Relaxed structures from a DFT study of Ta(NMe2)5 adsorbed on α-cristobalite SiO2(101) with 4.9 F per nm²

They can include metastable forms and reference structures, such as a clean host or a free molecule. Learned potentials proposed many of the starting structures, and made any amorphous part.

A slab (C10F8H38N5O56Si32Ta), relaxed in r2SCAN+rVV10 with the first 40 atoms held:
150
Lattice="12.8567 0 0 -2.0524 12.6918 0 0 0 32" pbc="T T F"
H 7.08 2.814 5
H 3.353 5.987 5
H -0.375 9.16 5
H 8.755 12.333 5
H 1.73 0.184 5.474
H 10.859 3.357 5.474
H 7.132 6.53 5.474
H 3.405 9.703 5.474
O 5.86 1.102 6.332
O 2.133 4.275 6.332
O 11.262 7.448 6.332
O 7.535 10.621 6.332
Si 6.589 2.542 6.355
Si 2.862 5.715 6.355
Si -0.866 8.888 6.355
Si 8.264 12.061 6.355
Si 2.254 0.294 6.843
O 9.267 0.518 6.773
Si 11.383 3.467 6.843
O 5.539 3.691 6.773
Si 7.656 6.64 6.843
O 1.812 6.864 6.773
Si 3.929 9.813 6.843
O 10.941 10.037 6.773
O 0 2.816 6.898
O 9.129 5.989 6.898
O 5.402 9.162 6.898
O 1.675 12.335 6.898
Si 5.232 0.017 7.345
O 2.383 1.84 7.29
Si 1.505 3.19 7.345
O 11.512 5.013 7.29
Si 10.634 6.363 7.345
O 7.785 8.186 7.29
Si 6.907 9.536 7.345
O 4.058 11.358 7.29
O 7.806 2.577 7.414
O 4.078 5.75 7.414
O 0.351 8.923 7.414
O 9.48 12.096 7.414
Si 9.104 1.718 7.845
Si 5.377 4.892 7.844
Si 1.649 8.064 7.844
Si 10.779 11.237 7.847
O 10.408 2.673 7.866
O 6.68 5.847 7.866
O 2.953 9.019 7.866
O -0.774 12.193 7.865
O 5.266 0.653 8.83
O 1.526 3.806 8.841
O 10.669 7.007 8.826
O 6.932 10.166 8.834
O 8.903 1.122 9.329
O 5.174 4.299 9.33
O 1.446 7.462 9.326
O 10.583 10.646 9.334
Si 4.705 0.371 10.316
Si 0.979 3.535 10.335
O 9.373 5.276 10.274
Si 10.104 6.717 10.308
O 5.632 8.459 10.321
Si 6.382 9.891 10.325
O 1.914 11.626 10.293
O 0.241 2.098 10.352
O 3.658 1.526 10.73
O -0.065 4.694 10.747
O 9.046 7.859 10.724
O 5.343 11.051 10.743
Si 9.508 1.284 10.82
Si 5.788 4.453 10.818
Si 2.057 7.617 10.815
Si -1.668 10.786 10.828
O 10.973 0.616 10.899
O 7.259 3.795 10.882
O 3.525 6.953 10.89
O -0.191 10.142 10.898
O 9.662 2.841 11.219
O 5.93 6.006 11.236
O 2.211 9.173 11.218
Si 12.478 0.982 11.336
Si 8.77 4.176 11.284
Si 5.032 7.338 11.309
Si 1.324 10.511 11.294
O -1.545 12.336 11.263
O 5.91 0.406 11.386
O 2.199 3.582 11.392
O 11.316 6.755 11.373
O 7.601 9.923 11.38
O 8.51 0.527 11.83
Si 3.506 2.732 11.793
O 4.808 3.675 11.829
Si -0.236 5.912 11.793
O 1.067 6.854 11.83
Si 8.897 9.062 11.793
O 10.218 9.978 11.825
Si 5.169 12.26 11.8
F 8.818 4.777 12.735
F 12.504 1.547 12.804
F 5.065 7.902 12.776
F 1.401 11.079 12.757
F 3.316 2.142 13.233
F -0.459 5.342 13.237
F 8.682 8.46 13.223
F 4.962 11.68 13.241
H 8.798 11.466 13.464
H 9.458 2.339 13.935
H 9.827 0.052 14.134
H -1.668 11.901 14.098
H 1.934 0.071 14.155
H 10.979 3.098 14.447
C 8.215 11.774 14.351
H 7.405 11.037 14.465
C -0.803 12.116 14.727
C 10.012 2.74 14.803
H 0.747 3.784 14.8
H -0.263 11.175 14.909
H 10.119 10.078 14.991
H 1.511 2.209 15.067
H 9.433 3.603 15.163
H 8.27 0.852 15.483
N 9.049 11.841 15.526
C 1.047 3.055 15.567
N 10.173 1.742 15.828
C 9.571 10.52 15.836
N 0.834 0.04 15.963
H 8.748 9.831 16.075
H 1.803 3.549 16.196
H 11.819 4.523 16.189
C 8.882 1.279 16.295
Ta 11.87 0.804 16.444
H 2.755 0.867 16.351
N -0.091 2.627 16.352
H 8.305 2.111 16.727
H 10.248 10.56 16.69
C 1.974 0.258 16.831
C 12.119 3.786 16.947
H 8.991 0.511 17.061
H 0.385 11.991 17.108
H 11.23 3.495 17.506
H -0.047 4.294 17.635
H 1.676 0.766 17.749
H 8.332 11.483 18.13
N 11.631 0.466 18.381
C 8.781 12.075 18.927
H -0.034 2.075 19.021
C 12.234 1.259 19.438
H 9.394 11.407 19.548
H 7.972 12.465 19.562
H 0.036 0.643 20.065
H 11.464 1.69 20.093

A slab (C10F8H38N5O56Si32Ta), relaxed in r2SCAN+rVV10 with the first 40 atoms held:
150
Lattice="12.8567 0 0 -2.0524 12.6918 0 0 0 32" pbc="T T F"
H 7.08 2.814 5
H 3.353 5.987 5
H -0.375 9.16 5
H 8.755 12.333 5
H 1.73 0.184 5.474
H 10.859 3.357 5.474
H 7.132 6.53 5.474
H 3.405 9.703 5.474
O 5.86 1.102 6.332
O 2.133 4.275 6.332
O 11.262 7.448 6.332
O 7.535 10.621 6.332
Si 6.589 2.542 6.355
Si 2.862 5.715 6.355
Si -0.866 8.888 6.355
Si 8.264 12.061 6.355
Si 2.254 0.294 6.843
O 9.267 0.518 6.773
Si 11.383 3.467 6.843
O 5.539 3.691 6.773
Si 7.656 6.64 6.843
O 1.812 6.864 6.773
Si 3.929 9.813 6.843
O 10.941 10.037 6.773
O 0 2.816 6.898
O 9.129 5.989 6.898
O 5.402 9.162 6.898
O 1.675 12.335 6.898
Si 5.232 0.017 7.345
O 2.383 1.84 7.29
Si 1.505 3.19 7.345
O 11.512 5.013 7.29
Si 10.634 6.363 7.345
O 7.785 8.186 7.29
Si 6.907 9.536 7.345
O 4.058 11.358 7.29
O 7.806 2.577 7.414
O 4.078 5.75 7.414
O 0.351 8.923 7.414
O 9.48 12.096 7.414
Si 9.104 1.718 7.845
Si 5.376 4.892 7.846
Si 1.649 8.065 7.845
Si 10.779 11.238 7.844
O 10.407 2.673 7.866
O 6.68 5.846 7.866
O 2.954 9.019 7.865
O -0.774 12.193 7.865
O 5.264 0.663 8.824
O 1.532 3.821 8.833
O 10.673 6.992 8.832
O 6.928 10.149 8.843
O 8.905 1.119 9.329
O 5.175 4.301 9.332
O 1.448 7.474 9.331
O 10.58 10.644 9.33
Si 4.706 0.363 10.306
O 0.241 2.111 10.322
Si 0.989 3.543 10.326
O 9.382 5.277 10.313
Si 10.119 6.714 10.321
Si 6.392 9.872 10.341
O 1.937 11.607 10.273
O 5.668 8.428 10.359
O 3.637 1.491 10.731
O -0.052 4.7 10.75
O 9.073 7.873 10.725
Si 9.517 1.27 10.819
Si 5.79 4.426 10.823
Si 2.063 7.627 10.819
Si -1.657 10.798 10.816
O 5.343 11.024 10.759
O 10.988 0.609 10.887
O 7.27 3.786 10.87
O 3.531 6.965 10.879
O -0.186 10.14 10.877
O 9.666 2.823 11.233
O 2.213 9.179 11.238
O -1.516 12.351 11.234
Si 12.494 0.99 11.308
Si 8.775 4.159 11.3
O 5.911 5.971 11.279
Si 5.033 7.316 11.338
Si 1.324 10.516 11.287
O 5.925 0.41 11.361
O 2.213 3.576 11.375
O 11.327 6.753 11.388
O 7.615 9.927 11.394
O 8.53 0.497 11.829
Si 3.5 2.702 11.792
O 4.834 3.599 11.816
Si -0.221 5.911 11.804
O 1.073 6.862 11.831
Si 8.923 9.076 11.792
O 10.223 10.019 11.83
Si 5.17 12.254 11.792
F 1.365 11.126 12.736
F 12.527 1.552 12.776
F 8.808 4.722 12.767
F 5.053 7.883 12.806
F 3.277 2.115 13.227
F -0.43 5.335 13.246
F 8.742 8.474 13.228
F 4.931 11.702 13.24
H 3.672 5.33 13.286
H 2.711 6.661 13.947
H 1.85 8.758 14.091
H 2.208 4.978 14.211
C 3.075 5.656 14.155
H 6.198 5.476 14.394
H 6.202 9.98 14.417
H 3.352 9.594 14.535
H 7.729 6.329 14.664
H 4.793 3.787 14.874
H 6.909 8.434 14.897
C 2.432 9.168 14.934
C 6.945 5.728 15.148
C 6.473 9.353 15.279
N 3.85 5.631 15.37
H 1.824 9.981 15.358
H 7.428 4.798 15.485
H 0.955 7.041 15.463
C 4.229 4.268 15.688
H 7.248 9.9 15.839
H 3.335 3.651 15.86
N 2.718 8.143 15.909
H 4.541 11.033 15.874
N 5.324 9.072 16.113
N 6.336 6.445 16.245
C 1.485 7.491 16.317
Ta 4.478 7.256 16.432
H 4.848 4.232 16.584
H 8.128 7.494 16.693
C 4.797 10.308 16.66
H 0.798 8.215 16.778
H 1.681 6.699 17.041
C 7.36 6.878 17.182
H 3.899 10.125 17.25
H 5.544 10.788 17.31
H 7.872 6.012 17.625
H 6.925 7.466 17.992
N 4.157 6.977 18.37
H 5.374 5.271 18.533
H 2.874 8.625 18.601
C 4.715 5.885 19.146
C 3.344 7.846 19.2
H 3.922 5.243 19.553
H 2.548 7.276 19.7
H 5.299 6.266 19.995
H 3.947 8.326 19.983

A slab (C10F8H38N5O56Si32Ta), relaxed in r2SCAN+rVV10 with the first 40 atoms held:
150
Lattice="12.8567 0 0 -2.0524 12.6918 0 0 0 32" pbc="T T F"
H 7.08 2.814 5
H 3.353 5.987 5
H -0.375 9.16 5
H 8.755 12.333 5
H 1.73 0.184 5.474
H 10.859 3.357 5.474
H 7.132 6.53 5.474
H 3.405 9.703 5.474
O 5.86 1.102 6.332
O 2.133 4.275 6.332
O 11.262 7.448 6.332
O 7.535 10.621 6.332
Si 6.589 2.542 6.355
Si 2.862 5.715 6.355
Si -0.866 8.888 6.355
Si 8.264 12.061 6.355
Si 2.254 0.294 6.843
O 9.267 0.518 6.773
Si 11.383 3.467 6.843
O 5.539 3.691 6.773
Si 7.656 6.64 6.843
O 1.812 6.864 6.773
Si 3.929 9.813 6.843
O 10.941 10.037 6.773
O 0 2.816 6.898
O 9.129 5.989 6.898
O 5.402 9.162 6.898
O 1.675 12.335 6.898
Si 5.232 0.017 7.345
O 2.383 1.84 7.29
Si 1.505 3.19 7.345
O 11.512 5.013 7.29
Si 10.634 6.363 7.345
O 7.785 8.186 7.29
Si 6.907 9.536 7.345
O 4.058 11.358 7.29
O 7.806 2.577 7.414
O 4.078 5.75 7.414
O 0.351 8.923 7.414
O 9.48 12.096 7.414
Si 9.105 1.72 7.841
Si 5.377 4.891 7.847
Si 1.649 8.064 7.845
Si 10.778 11.237 7.845
O 10.408 2.675 7.866
O 6.68 5.847 7.865
O 2.953 9.018 7.866
O -0.774 12.191 7.866
O 5.261 0.643 8.835
O 1.543 3.821 8.833
O 10.661 6.987 8.836
O 6.932 10.161 8.837
O 8.904 1.125 9.322
O 5.184 4.294 9.333
O 1.44 7.468 9.328
O 10.572 10.643 9.329
Si 4.709 0.353 10.322
O 0.259 2.088 10.295
Si 0.989 3.529 10.32
O 9.372 5.26 10.312
Si 10.11 6.698 10.325
O 5.649 8.425 10.304
Si 6.379 9.866 10.325
O 1.915 11.608 10.303
O 3.663 1.504 10.745
O -0.063 4.677 10.738
O 9.066 7.853 10.746
Si 9.522 1.263 10.808
Si 5.787 4.437 10.828
Si 2.054 7.61 10.817
Si -1.672 10.786 10.819
O 5.318 11.002 10.754
O 10.998 0.616 10.865
O 7.258 3.78 10.907
O 3.523 6.947 10.871
O -0.203 10.119 10.876
O 2.198 9.162 11.242
O -1.519 12.336 11.243
Si 12.504 0.984 11.297
O 9.653 2.811 11.251
Si 8.769 4.152 11.316
O 5.924 5.989 11.252
Si 5.029 7.322 11.3
Si 1.304 10.497 11.296
O 5.923 0.383 11.383
O 2.197 3.562 11.389
O 11.325 6.732 11.386
O 7.592 9.904 11.388
O 8.544 0.456 11.792
Si 3.501 2.714 11.803
O 4.799 3.66 11.832
Si -0.226 5.885 11.797
O 1.075 6.831 11.829
Si 8.903 9.065 11.802
O 10.202 10.011 11.83
Si 5.177 12.229 11.795
F 12.549 1.573 12.754
F 8.828 4.739 12.773
F 5.045 7.902 12.761
F 1.331 11.076 12.757
F 3.298 2.131 13.243
F -0.429 5.301 13.237
F 8.706 8.483 13.244
F 4.98 11.671 13.248
H 8.35 12.431 13.401
H 7.887 1.639 13.763
H 6.143 1.982 13.852
H 10.12 1.959 14.165
C 7.111 2.104 14.369
H 7.309 3.187 14.405
H 7.848 11.049 14.388
C 8.289 12.043 14.429
H 6.492 9.215 14.575
H 9.325 11.953 14.791
H 5.095 0.289 14.992
H 4.877 9.819 14.98
H 2.473 11.306 15.036
C 10.109 1.572 15.197
N 9.559 0.229 15.274
C 5.825 9.494 15.406
H 11.154 1.581 15.539
N 7.099 1.531 15.69
C 2.797 12.155 15.656
H 9.536 2.265 15.812
H 5.651 8.574 15.985
H 5.16 2.285 16.129
H 8.351 9.691 16.113
N 6.4 10.53 16.23
H 1.932 12.447 16.27
Ta 5.847 12.479 16.394
C 6.181 2.265 16.541
N 3.932 11.79 16.479
H 6.507 3.309 16.652
H 3.222 9.796 16.679
C 7.625 10.065 16.851
C 3.578 10.638 17.291
H 8.107 10.864 17.416
H 6.125 1.821 17.536
H 7.417 9.236 17.544
H 10.371 0.765 17.811
H 4.431 10.294 17.876
H 2.764 10.896 17.983
N 8.385 0.236 18.257
C 9.694 0.714 18.663
H 9.627 1.715 19.111
H 4.444 12.498 19.073
H 10.139 0.045 19.414
C 7.482 0.143 19.389
H 7.37 1.12 19.88
H 5.811 12.131 20.141

A slab (C10F8H38N5O56Si32Ta), relaxed in r2SCAN+rVV10 with the first 40 atoms held:
150
Lattice="12.8567 0 0 -2.0524 12.6918 0 0 0 32" pbc="T T F"
H 7.08 2.814 5
H 3.353 5.987 5
H -0.375 9.16 5
H 8.755 12.333 5
H 1.73 0.184 5.474
H 10.859 3.357 5.474
H 7.132 6.53 5.474
H 3.405 9.703 5.474
O 5.86 1.102 6.332
O 2.133 4.275 6.332
O 11.262 7.448 6.332
O 7.535 10.621 6.332
Si 6.589 2.542 6.355
Si 2.862 5.715 6.355
Si -0.866 8.888 6.355
Si 8.264 12.061 6.355
Si 2.254 0.294 6.843
O 9.267 0.518 6.773
Si 11.383 3.467 6.843
O 5.539 3.691 6.773
Si 7.656 6.64 6.843
O 1.812 6.864 6.773
Si 3.929 9.813 6.843
O 10.941 10.037 6.773
O 0 2.816 6.898
O 9.129 5.989 6.898
O 5.402 9.162 6.898
O 1.675 12.335 6.898
Si 5.232 0.017 7.345
O 2.383 1.84 7.29
Si 1.505 3.19 7.345
O 11.512 5.013 7.29
Si 10.634 6.363 7.345
O 7.785 8.186 7.29
Si 6.907 9.536 7.345
O 4.058 11.358 7.29
O 7.806 2.577 7.414
O 4.078 5.75 7.414
O 0.351 8.923 7.414
O 9.48 12.096 7.414
Si 9.102 1.718 7.844
Si 5.378 4.894 7.841
Si 1.65 8.064 7.846
Si 10.778 11.237 7.845
O 10.408 2.671 7.866
O 6.681 5.848 7.865
O 2.953 9.019 7.865
O -0.774 12.192 7.866
O 5.267 0.641 8.834
O 1.54 3.811 8.839
O 10.669 6.99 8.835
O 6.932 10.164 8.835
O 8.881 1.122 9.325
O 5.178 4.299 9.322
O 1.453 7.471 9.333
O 10.576 10.645 9.331
Si 4.702 0.351 10.317
O 0.219 2.089 10.287
Si 0.974 3.518 10.322
O 9.371 5.262 10.295
Si 10.11 6.699 10.32
O 5.633 8.439 10.302
Si 6.375 9.875 10.322
O 1.913 11.604 10.298
O 3.646 1.499 10.722
O -0.066 4.679 10.739
O 9.062 7.852 10.736
O 5.331 11.028 10.747
Si 9.495 1.264 10.814
Si 5.783 4.445 10.813
Si 2.052 7.616 10.83
Si -1.68 10.791 10.826
O 10.961 0.592 10.858
O 7.256 3.79 10.886
O 3.522 6.958 10.912
O -0.209 10.135 10.899
O 9.652 2.815 11.234
O 5.922 5.995 11.246
Si 12.462 0.983 11.285
Si 8.767 4.156 11.3
Si 5.035 7.334 11.312
O 2.189 9.168 11.255
Si 1.303 10.507 11.307
O -1.546 12.344 11.252
O 5.906 0.386 11.389
O 2.169 3.528 11.406
O 11.316 6.726 11.391
O 7.588 9.903 11.386
O 8.516 0.493 11.831
Si 3.497 2.702 11.79
O 4.785 3.657 11.793
Si -0.231 5.884 11.8
O 1.062 6.838 11.831
Si 8.896 9.059 11.796
O 10.193 10.008 11.83
Si 5.164 12.24 11.803
F 12.465 1.581 12.739
F 8.832 4.738 12.758
F 5.1 7.927 12.766
F 1.346 11.097 12.765
F 3.339 2.094 13.227
F -0.425 5.298 13.241
F 8.693 8.474 13.235
F 4.962 11.659 13.245
H 6.546 2.76 13.326
H 4.26 4.945 13.821
H 2.517 5.306 13.848
H 6.485 5.025 14.113
H 5.931 1.438 14.328
C 6.45 2.395 14.36
C 3.463 5.391 14.412
H 3.666 6.468 14.515
H 7.475 2.224 14.726
H 1.515 3.307 14.693
H 0.986 1.622 14.791
H 2.767 12.184 15.03
C 6.426 4.625 15.139
N 5.743 3.346 15.19
H 3.197 0.132 15.348
C 1.209 2.521 15.382
H 7.463 4.529 15.493
N 3.37 4.745 15.697
H 5.919 5.368 15.753
C 2.097 12.573 15.812
H 0.267 2.829 15.86
H 1.345 5.33 15.963
H 6.693 0.28 16.233
N 2.236 2.258 16.366
Ta 4.132 2.986 16.404
N 4.722 1.041 16.46
C 2.314 5.371 16.481
H 1.937 11.751 16.525
H 2.544 6.431 16.66
H 1.424 0.343 16.802
C 6.033 0.714 16.997
C 1.759 1.263 17.306
H 6.521 1.602 17.402
H 2.199 4.878 17.447
H 4.881 5.555 17.794
H 3.893 12.664 17.804
H 0.898 1.649 17.871
H 2.536 0.986 18.018
N 4.581 3.526 18.259
C 4.946 4.878 18.645
H 5.97 4.913 19.04
H 4.374 1.614 19.107
C 4.592 2.638 19.406
H 4.276 5.253 19.431
H 5.575 2.647 19.898
H 3.848 2.948 20.152
